Calculated properties

With r2SCAN with HSE06 band edges, we obtain for Tb<sub>Ba</sub> in Ba<sub>3</sub>Te<sub>2</sub>O<sub>9</sub> [P6<sub>3</sub>/mmc] (on the 2c lattice site with fractional coordinates 1/3, 2/3, 0.25) a N<sub>unpaired</sub> (excluding 4f, q = +1) of 0.00, a N<sub>unpaired</sub> (excluding 4f, q = 0) of 1 and a N<sub>unpaired</sub> (excluding 4f, q = -1) of 0.00. With r2SCAN with HSE06 band edges, we obtain for substitutional holmium on the silver site in BeAg₂GeSe₄ [I-4] (2c site (0, 0.5, 0.25)) (remark: further charges may be stable) a N<sub>unpaired</sub> (excluding 4f, q = +2) of 0.00, a N<sub>unpaired</sub> (excluding 4f, q = +1) of 1 and a N<sub>unpaired</sub> (excluding 4f, q = 0) of 0.00. With r2SCAN with HSE06 band edges, we obtain for Pm on Ca's site in CaBi6V4O20 [P-1] (remark: further charges may be stable) a N<sub>unpaired</sub> (excluding 4f, q = +1) of 0.00 and a N<sub>unpaired</sub> (excluding 4f, q = 0) of 1. Calculations on Zr on Er's site in NaErS2 [R-3m] with r2SCAN with HSE06 band edges (remark: further charges may be stable) yield a N<sub>unpaired</sub> (excluding 4f, q = +1) of 0.00 and a N<sub>unpaired</sub> (excluding 4f, q = 0) of 1. Calculations on Pr<sub>Ca</sub> in CaMgSi<sub>2</sub>O<sub>6</sub> diopside with r2SCAN with HSE06 band edges yield a N<sub>unpaired</sub> (excluding 4f, q = +1) of 0.00 and a N<sub>unpaired</sub> (excluding 4f, q = 0) of 1. Calculations on a substitutional erbium impurity at the silver site in Al₂CuAgO₄ [No. 187] with r2SCAN with HSE06 band edges (remark: further charges may be stable) yield a N<sub>unpaired</sub> (excluding 4f, q = +2) of 0.00, a N<sub>unpaired</sub> (excluding 4f, q = +1) of 1 and a N<sub>unpaired</sub> (excluding 4f, q = 0) of 0.00. Calculations on Tb<sub>W</sub> in 3R-WSe<sub>2</sub> with r2SCAN+rVV10 with HSE06 band edges (remark: further charges may be stable) yield a N<sub>unpaired</sub> (excluding 4f, q = 0) of 3 and a N<sub>unpaired</sub> (excluding 4f, q = -1) of 0.00. Calculations on Ho on Sr's site in SrZr(PO4)2 [P-1] with r2SCAN with HSE06 band edges (remark: further charges may be stable) yield a N<sub>unpaired</sub> (excluding 4f, q = +1) of 0.00 and a N<sub>unpaired</sub> (excluding 4f, q = 0) of 1. Calculations on Zr<sub>Er</sub> in K<sub>4</sub>Er<sub>3</sub>ScO<sub>8</sub> [R-3m] with r2SCAN with HSE06 band edges (remark: further charges may be stable) yield a N<sub>unpaired</sub> (excluding 4f, q = +1) of 0.00 and a N<sub>unpaired</sub> (excluding 4f, q = 0) of 1. With r2SCAN with HSE06 band edges, we obtain for Nd<sub>Sr</sub> in SrMgSbF [P4/nmm] (remark: further charges may be stable) a N<sub>unpaired</sub> (excluding 4f, q = +1) of 0.00 and a N<sub>unpaired</sub> (excluding 4f, q = 0) of 1. Calculations on Zr on Er's site in CsErZnSe3 [Cmcm] with r2SCAN+rVV10 with HSE06 band edges yield a N<sub>unpaired</sub> (excluding 4f, q = +1) of 0.00, a N<sub>unpaired</sub> (excluding 4f, q = 0) of 1 and a N<sub>unpaired</sub> (excluding 4f, q = -1) of 2. Calculations on Nb<sub>Tm</sub> in double perovskite Ba<sub>2</sub>TmNbO<sub>6</sub> with r2SCAN with HSE06 band edges (remark: further charges may be stable) yield a N<sub>unpaired</sub> (excluding 4f, q = +2) of 0.00 and a N<sub>unpaired</sub> (excluding 4f, q = -1) of 3. Calculations on Pm on Ag's site in Ag3NbSe2S2 [Cmm2] (site 4c at 0.25 0.25 0.5) with r2SCAN+rVV10 with HSE06 band edges (remark: further charges may be stable) yield a N<sub>unpaired</sub> (excluding 4f, q = +2) of 0.00, a N<sub>unpaired</sub> (excluding 4f, q = +1) of 1 and a N<sub>unpaired</sub> (excluding 4f, q = 0) of 2. Calculations on Ca<sub>Dy</sub> in Na<sub>3</sub>DyCl<sub>6</sub> [P2<sub>1</sub>/c] with r2SCAN+rVV10 with HSE06 band edges (remark: further charges may be stable) yield a N<sub>unpaired</sub> (excluding 4f, q = 0) of 1 and a N<sub>unpaired</sub> (excluding 4f, q = -1) of 0.00. Calculations on Pr on Zn's site in ZnTi(BO3)2 [P21/c] with r2SCAN with HSE06 band edges (remark: further charges may be stable) yield a N<sub>unpaired</sub> (excluding 4f, q = +1) of 0.00 and a N<sub>unpaired</sub> (excluding 4f, q = 0) of 1. Calculations on Dy on Ba's site in BaGa2Ge2O8 [P21/c] with r2SCAN with HSE06 band edges (remark: further charges may be stable) yield a N<sub>unpaired</sub> (excluding 4f, q = +1) of 0.00 and a N<sub>unpaired</sub> (excluding 4f, q = 0) of 1. Calculations on Pr<sub>Na</sub> in Na<sub>14</sub>Mg<sub>2</sub>Te<sub>9</sub> [P-3] (6g (0.02, 0.35, 0.09)) with r2SCAN+rVV10 with HSE06 band edges (remark: further charges may be stable) yield a N<sub>unpaired</sub> (excluding 4f, q = +2) of 0.00, a N<sub>unpaired</sub> (excluding 4f, q = +1) of 1 and a N<sub>unpaired</sub> (excluding 4f, q = 0) of 2. Calculations on Mg<sub>Tb</sub> in KTbS<sub>2</sub> [R-3m] with r2SCAN+rVV10 with HSE06 band edges yield a N<sub>unpaired</sub> (excluding 4f, q = +1) of 0.00, a N<sub>unpaired</sub> (excluding 4f, q = 0) of 1 and a N<sub>unpaired</sub> (excluding 4f, q = -1) of 0.00. With r2SCAN with HSE06 band edges, we obtain for Ho on Al's site in PKU-5 (Al4B6O15) (site 9b at 0.02 0.77 0.06) a N<sub>unpaired</sub> (excluding 4f, q = +1) of 1, a N<sub>unpaired</sub> (excluding 4f, q = 0) of 0.00, a N<sub>unpaired</sub> (excluding 4f, q = -2) of 0.00 and a N<sub>unpaired</sub> (excluding 4f, q = -4) of 0.00. With r2SCAN with HSE06 band edges, we obtain for Mg<sub>Pr</sub> in orthorhombic PrBO<sub>3</sub> a N<sub>unpaired</sub> (excluding 4f, q = +1) of 0.00, a N<sub>unpaired</sub> (excluding 4f, q = 0) of 1 and a N<sub>unpaired</sub> (excluding 4f, q = -1) of 0.00. With r2SCAN+rVV10 with HSE06 band edges, we obtain for Zr<sub>Nd</sub> in KNdS<sub>2</sub> [R-3m] (remark: further charges may be stable) a N<sub>unpaired</sub> (excluding 4f, q = +1) of 0.00 and a N<sub>unpaired</sub> (excluding 4f, q = 0) of 1. Calculations on V<sub>Tb</sub> in xenotime TbPO<sub>4</sub> with r2SCAN with HSE06 band edges yield a N<sub>unpaired</sub> (excluding 4f, q = -2) of 1 and a N<sub>unpaired</sub> (excluding 4f, q = -3) of 0.00. Calculations on Tm<sub>i</sub> in TmOI [P4/nmm] with r2SCAN+rVV10 with HSE06 band edges yield a N<sub>unpaired</sub> (excluding 4f, q = +3) of 0.00, a N<sub>unpaired</sub> (excluding 4f, q = +2) of 1, a N<sub>unpaired</sub> (excluding 4f, q = +1) of 2, a N<sub>unpaired</sub> (excluding 4f, q = 0) of 3 and a N<sub>unpaired</sub> (excluding 4f, q = -1) of 4. With r2SCAN with HSE06 band edges, we obtain for a Tm-on-Ag substitution in AgInW₂O₈ [P2/c, No. 13] (remark: further charges may be stable) a N<sub>unpaired</sub> (excluding 4f, q = +2) of 0.00 and a N<sub>unpaired</sub> (excluding 4f, q = +1) of 1. Calculations on Tm<sub>Na</sub> in NaErO<sub>2</sub> [C2/c] (4e (0, 0.82, 0.25)) with r2SCAN with HSE06 band edges (remark: further charges may be stable) yield a N<sub>unpaired</sub> (excluding 4f, q = +2) of 0.00 and a N<sub>unpaired</sub> (excluding 4f, q = +1) of 1. Calculations on Pm<sub>Hg</sub> in HgCd<sub>3</sub>Cl<sub>8</sub> [R-3m] with r2SCAN+rVV10 with HSE06 band edges yield a N<sub>unpaired</sub> (excluding 4f, q = +1) of 0.00, a N<sub>unpaired</sub> (excluding 4f, q = 0) of 1 and a N<sub>unpaired</sub> (excluding 4f, q = -1) of 0.00. Calculations on Zr on Dy's site in Ba2DySbO6 [Fm-3m] with r2SCAN with HSE06 band edges yield a N<sub>unpaired</sub> (excluding 4f, q = +1) of 0.00, a N<sub>unpaired</sub> (excluding 4f, q = 0) of 1 and a N<sub>unpaired</sub> (excluding 4f, q = -1) of 0.00. Calculations on Tb<sub>Th</sub> in BaThBr<sub>6</sub> [Pmma] with r2SCAN+rVV10 with HSE06 band edges (remark: further charges may be stable) yield a N<sub>unpaired</sub> (excluding 4f, q = 0) of 1 and a N<sub>unpaired</sub> (excluding 4f, q = -1) of 0.00. Calculations on a substitutional magnesium impurity at the samarium site in SmSeO₃Cl [No. 62] with r2SCAN with HSE06 band edges (remark: further charges may be stable) yield a N<sub>unpaired</sub> (excluding 4f, q = 0) of 1 and a N<sub>unpaired</sub> (excluding 4f, q = -1) of 0.00. Calculations on Nd<sub>V</sub> in alphaII-VO(PO<sub>4</sub>) with r2SCAN+rVV10 with HSE06 band edges yield a N<sub>unpaired</sub> (excluding 4f, q = +2) of 0.00, a N<sub>unpaired</sub> (excluding 4f, q = 0) of 0.00, a N<sub>unpaired</sub> (excluding 4f, q = -1) of 1 and a N<sub>unpaired</sub> (excluding 4f, q = -2) of 0.00. Calculations on Nd<sub>Mg</sub> in wurtzite-derived Mg<sub>2</sub>PN<sub>3</sub> with r2SCAN with HSE06 band edges yield a N<sub>unpaired</sub> (excluding 4f, q = +1) of 0.00, a N<sub>unpaired</sub> (excluding 4f, q = 0) of 1, a N<sub>unpaired</sub> (excluding 4f, q = -1) of 0.00 and a N<sub>unpaired</sub> (excluding 4f, q = -3) of 0.00. Calculations on Dy<sub>Mg</sub> in niningerite (MgS) with r2SCAN with HSE06 band edges (remark: further charges may be stable) yield a N<sub>unpaired</sub> (excluding 4f, q = +1) of 0.00 and a N<sub>unpaired</sub> (excluding 4f, q = 0) of 1.